At the rev-vdW-DF2//r2SCAN+rVV10 level, the reaction Sn* + F* + H2(g) → SnH* + HF(g) at a top Sn atom (originally bonded to 5 O and 1 F) on rutile SnO2(110) fluorinated to a coverage of 9.3 F atoms/nm² (1.29 nm² slab cell) (remark: not checked against measurements; a state may be metastable; sensitive to the slab's thickness) shows a ligand uptake energy (negative = exothermic) of 0.33 eV.

At the HSE06-D3(BJ)//r2SCAN+rVV10 level, the reaction O-H* + MoO2Cl2 → O-MoO2Cl* + HCl at a full inhibitor layer of pivalic acid (bound by tBuCOOH + OH* → C5H9O2* + H2O; 3.6 per nm²), less one molecule per cell, on amorphous Al2O3 with 7.2×10¹⁴ OH/cm² (in-plane cell area 1.11 nm²) (remark: not checked against measurements; from a constrained structure, not a true saddle; one patch of a glass that a learned potential made; the slab has a lower form; the true top may be higher) shows an ETS relative to the separated reactants of -0.19 eV and a surface reaction barrier starting from the adsorbed state of 1.00 eV.

According to r2SCAN ΔSCF on r2SCAN+rVV10 geometries, a C atom (bonded to 3 H and C; one of 2 alike) of intact adsorbed acetone on hydroxylated monoclinic HfO2(-111), with 2.3 terminal OH and 2.3 bridging OH per nm² (coverage 0.76 per nm²) (remark: not checked against measurements; a bond of the surface opens) has a core-level C 1s binding-energy shift (relative to C bonded to 3 H and C in gaseous acetone) of -1.17 eV, an initial-state part of the C 1s shift (relative to C bonded to 3 H and C in gaseous acetone) of 0.08 eV and a final-state (screening) part of the C 1s shift (relative to C bonded to 3 H and C in gaseous acetone) of -1.25 eV.

At the DFT (r2SCAN) level, an O atom (bonded to 2 Ga and 1 Zn; 3.35 Å from the defect) at interstitial H (charge -1; as a hydroxyl; nearest metals Ga at 2.4 Å, In at 2.5 Å, Zn at 2.6 Å, In at 2.6 Å and Ga at 3.5 Å) in amorphous phase of InGaZnO4 (3 K/ps quench) (remark: such values missed their lab check; a learned potential made the glass; metals trap two of the electrons, and in HSE06 such forms are almost never as stable as charge +1; includes a lasting rearrangement of the glass) shows a ¹⁷O C_Q of 4.02 MHz and an electric field gradient asymmetry parameter of 0.65.